Computed values

crystal, space group, functional, B_0 [GPa], measured
Sr3BiN, "Pm-3m, No. 221", r2SCAN+rVV10, 49, -
LaBC7, "Cmcm, No. 63", r²SCAN, 165, -
Bi3Ni3O11, "Pn-3, No. 201", r²SCAN, 176, -
Sr6Ta5O18, "R-3, No. 148", r²SCAN, 144, -
Hf3N4, Pnma, r²SCAN, 207, "Hf3N4 (cubic (c-Hf3N4), I-43d): bulk modulus 227 GPa"
LiH4F5, I4/m, r2SCAN+rVV10, 27, -
ZrTa3N6, P21/m, r²SCAN, 295, -
(C16H17ONTe)(C16H17O2N), "P1, No. 1", r2SCAN+D4, 7, -
Ge3I4Br2, "Fdd2, No. 43", r2SCAN+rVV10, 12, -
PKU-5 (Al4B6O15), -, r²SCAN, 113, -
Cu6Al19Se32, "P-4, No. 81", r²SCAN, 48, -
Cs2Au3Si4O8, "P6/mmm, No. 191", r²SCAN, 37, -